When Cr4AlTe8 in F-43m is calculated with DFT (r2SCAN), the formation energy is -0.45 eV per atom.

We ran DFT (PBEsol) on Rh$_{2}$Ni$_{3}$ in No. 166 and found that its formation energy is 0.08 eV per atom.